| Crystal | Space group | System | Functional | Remark | Work function φ [eV] | experiment |
|---|---|---|---|---|---|---|
| black arsenic | - | sheet, 3 layers | DFT-LDA | - | 4.58 | As (R-3m): work function 3.75 eV (flagged relatively uncertain, photoemission) |
| SnO (stannous oxide) | - | neutral tin monovacancy (V_Sn) in a sheet, 36-atom cell | PBE+D3 | doubtful | 5.10 | - |
| D019 MgCd3 | P63/mmc | (0001) surface, 10.1 Å film | DFT (PBE) | - | 3.96 | - |
| VS₂ (vanadium disulfide) | - | neutral sulfur-on-vanadium antisite (S_V) in a sheet, 36-atom cell | DFT (PBE) | - | 5.42 | - |